## Cu$_{2}$GaAsSe$_{4}$ in I$\bar{4}$2m
CAM-B3LYP results
volume: 23.7 Å³/atom

## LaYPd$_{2}$ in P4/mmm
GGA-PBEsol results
bulk modulus: 87 GPa